Computed values

According to DFT-r2SCAN, Ni₃Ag₆InSb in Cm, #8 (remark: doubtful: it includes the strain energy of another functional's geometry) has a heat of formation of 0.15 eV per atom.
At the DFT-r2SCAN level, Bi at the Sn position (site 1 of 3) in Ba₂MgAg₃Sn₄ in C222, #21 (1-in-12 replacement) shows a lattice constant a of 6.749 Å, a cell length b of 6.778 Å, a c-axis lattice parameter of 12.05 Å, an average distance from the dopant site to its 4 nearest neighbors of 2.977 Å and a relative variation of the volume per atom of 0.937 %.
At the DFT-PBEsol level, the (010) surface of Ti2N2S in Cmc21 (8.9 Å film) shows an ionization potential of 5.36 eV.
According to DFT-r2SCAN, Sr4Ru2CoNiSi4 in I-42m has a crystal density of 4.485 g cm⁻³, a mean nearest-neighbour distance of 2.603 Å, a lattice constant a of 5.706 Å, a c-axis lattice parameter of 17.80 Å, a mean nearest-neighbour (NN) distance of cobalt for a coordination number of 4 of 2.282 Å and a mean nearest-neighbour (NN) distance of nickel for a coordination number of 4 of 2.364 Å.
According to r2SCAN+rVV10, a neutral Sb vacancy (5-fold site) in Ca2MgNi4Sb3 in P-4m2 (30-atom cell) has a density of states within about 0.4 eV of the Fermi energy of 0.661 states/eV per atom.
At the DFT-HSE06 level, Sc₂PdCu₂ in P4/mbm, #127 shows a theoretical band gap Eg of 0.00 eV.
At the DFT-r2SCAN level, a neutral vacancy on the In sublattice (site 2 of 5) in In₅AlAs₃Sb₃ in Pm, #6 (24-atom supercell, elemental reference states) (remark: doubtful) shows a defect formation enthalpy ΔHf of 3.00 eV.
According to DFT-PBEsol, MnTiVS₄ in Cm, #8 has a magnetic moment per atom of 0.35 μB per atom.